Simulation summary

Fe1 Ga1 O6 Te1 (P-31c, trigonal) | r2SCAN+U and HSE06 | low-frequency dielectric constant: 17
Ba1 S2 Zn1 (Pnma, orthorhombic) | r2SCAN and r2SCAN+rVV10 | low-frequency dielectric constant: 11
K2Zn(NH2)4 (P-1) | DFT-r2SCAN | low-frequency dielectric constant: 6
Ga1 O6 Sc3 (R-3, rhombohedral) | DFT-r2SCAN | low-frequency dielectric constant: 14
ordered Sc0.25Ga0.75N (Cm, monoclinic) | DFT-r2SCAN | low-frequency dielectric constant: 11
F1 O4 P1 Sn1 (Pnma, orthorhombic) | DFT-r2SCAN | low-frequency dielectric constant: 6
MgSiAsP (I212121) | DFT-r2SCAN | low-frequency dielectric constant: 10
Na1 Nd1 S2 (R-3m, rhombohedral) | DFT-r2SCAN | low-frequency dielectric constant: 14
MgZn7Se8 (F-43m) | DFT-r2SCAN | low-frequency dielectric constant: 9
RbMnP (P4/nmm) | r2SCAN+rVV10 and HSE06 | low-frequency dielectric constant: 9
β-bismuth fluoride | DFT-r2SCAN | low-frequency dielectric constant: 51
Bi2 I1 O4 Pr1 (P4/mmm, tetragonal) | DFT-r2SCAN | low-frequency dielectric constant: 32
As1 Cd1 K1 (P4/nmm, tetragonal) | r2SCAN and r2SCAN+rVV10 | low-frequency dielectric constant: 16
Ag2CdSnS4 (Pc) | r2SCAN and r2SCAN+rVV10 | low-frequency dielectric constant: 9
scandium sesquiselenide (Sc2Se3) (R-3, rhombohedral) | DFT-r2SCAN | low-frequency dielectric constant: 20
Ba2ZnSbP (P21/m) | r2SCAN and r2SCAN+rVV10 | low-frequency dielectric constant: 18
Cr3 Mg2 S8 Sc1 (R-3m, rhombohedral) | r2SCAN and HSE06 | low-frequency dielectric constant: 11
Ca2Mg2GeSi (P4mm) | DFT-r2SCAN | low-frequency dielectric constant: 28
NaLa(SO4)2 (P-1) | DFT-r2SCAN | low-frequency dielectric constant: 10
Ge1 K1 La1 Se4 (P21, monoclinic) | r2SCAN and r2SCAN+rVV10 | low-frequency dielectric constant: 11
Cr1 Ga1 Ni1 O4 (Imma, orthorhombic) | r2SCAN+U and HSE06 | low-frequency dielectric constant: 9
tungsten disulphide (WS2) (P-6m2, hexagonal) | r2SCAN and r2SCAN+rVV10 | low-frequency dielectric constant: 10
Cr(SeO3)2 (P21/c) | r2SCAN+U and HSE06 | low-frequency dielectric constant: 16
Ge1 Na1 S7 Sm3 (P63, hexagonal) | DFT-r2SCAN | low-frequency dielectric constant: 16